Simulation summary

| Crystal | Case | Theory | Remark | Result |
|---|---|---|---|---|
| unsupported (001) nanosheet comprising 6 cationic layers of t-Hf0.5Zr0.5O2 (P42/nmc) | 3.6 x 3.6 x 5.2 Å reference cell for hkl, interleaved Hf and Zr planes, top and bottom surfaces each with 4 H2O adsorbed per 26 Å² cell | one-shot HSE06 on r2SCAN+rVV10 orbitals and geometries | not checked against measurements; it may have no barrier to the lower form; some molecules are loosely bound and turn easily; sensitive to the arrangement of H; only metastable; the k-mesh can miss a band edge | ionisation energy (face with the higher vacuum level) 8.24 eV; ionisation energy (face with the lower vacuum level) 8.16 eV; electron affinity (face with the higher vacuum level) 2.21 eV; electron affinity (face with the lower vacuum level) 2.12 eV |
| unsupported (112) nanosheet comprising 8 cationic layers of t-HfO2 (P42/nmc) | indexed in a 3.6 × 3.6 × 5.2 Å basis, double-sided H2O adsorption, 1 per side per 36 Å² cell | one-shot HSE06 on r2SCAN+rVV10 orbitals and geometries | not checked against measurements; it may have no barrier to the lower form; sensitive to the arrangement of H; only metastable; the k-mesh can miss a band edge | ionisation energy (mean of both faces) 8.13 eV; electron affinity (mean of both faces) 2.04 eV |
| a free-standing (211) film of 5 cation layers cut from antipolar orthorhombic (Pbca) ZrO2 | indexed on a 10.1 × 5.3 × 5.1 Å cell, at -3% biaxial strain, bare | r2SCAN+rVV10 | the same calculation in HSE06 missed its lab check; the k-mesh can miss a band edge | ionisation energy (from the bulk band edge, mean of both faces) 7.01 eV |